Computed values

[HSE06] 4H-SiC, Mg–P defect pair (MgSi–PSi), 4H polytype, charge +1, spin 1, on the quasi-cubic site of Si and the quasi-cubic site of Si, about C1 symmetry, nucleus: Mg with 4 C at 2.08 to 2.15 Å, part of the defect, 2.15 Å from the atom with the most spin (remark: the isotropic part lacks core polarization): isotropic ²⁵Mg hyperfine coupling a = 7.64 MHz, axial ²⁵Mg hyperfine coupling b (A∥ = a + 2b) = 1.82 MHz
[HSE06] alpha-quartz SiO2 in P3221, Ga–Mg defect pair (GaSi–MgSi), charge 0, spin 1/2, about C1 symmetry, nucleus: Mg with 4 O at 1.83 to 2.27 Å, part of the defect, 2.13 Å from the atom with the most spin (remark: the isotropic part lacks core polarization): isotropic ²⁵Mg hyperfine coupling a = 1.80 MHz, axial ²⁵Mg hyperfine coupling b (A∥ = a + 2b) = -0.25 MHz
[PBEsol on HSE06 geometries] magnesium oxide MgO in Fm-3m, Hg at the Mg position (HgMg), charge -1, spin 1/2, about Oh symmetry, nucleus: Mg with 6 O at 2.10 to 2.13 Å, 2.97 Å from the atom with the most spin, mean of 12 alike (remark: the isotropic part lacks core polarization): isotropic ²⁵Mg hyperfine coupling a = -2.21 MHz, axial ²⁵Mg hyperfine coupling b (A∥ = a + 2b) = -0.10 MHz
[r2SCAN on HSE06 geometries] C in Fd-3m, Mg–C defect pair (Mg_C–C_i), charge -1, spin 1/2, about Cs symmetry, nucleus: Mg with 11 C at 1.88 to 2.58 Å, part of the defect, 3.57 Å from the atom with the most spin (remark: the isotropic part lacks core polarization): isotropic ²⁵Mg hyperfine coupling a = -0.16 MHz, axial ²⁵Mg hyperfine coupling b (A∥ = a + 2b) = 0.08 MHz
[r2SCAN on HSE06 geometries] beta-Si3N4, Mg–Si defect pair (MgSi–SiN), charge -2, spin 1/2, on the N site with 3 Si at a mean 1.74 Å, about Cs symmetry, nucleus: Mg with 4 N at 1.89 to 2.29 Å and 1 Si at 2.46 Å, part of the defect, 2.46 Å from the atom with the most spin (remark: the isotropic part lacks core polarization): isotropic ²⁵Mg hyperfine coupling a = -8.44 MHz, axial ²⁵Mg hyperfine coupling b (A∥ = a + 2b) = -2.62 MHz
[DD-PBE0 on HSE06 geometries] α-Al2O3 in R-3c, Mg on Al's site next to Mg on Al's site, charge +1, spin 3/2, about C1 symmetry, nucleus: Mg with 6 O at 1.94 to 2.18 Å, part of the defect, 1.99 Å from the atom with the most spin (remark: the ground state is unsure; the isotropic part lacks core polarization): isotropic ²⁵Mg hyperfine coupling a = 2.06 MHz, axial ²⁵Mg hyperfine coupling b (A∥ = a + 2b) = -0.34 MHz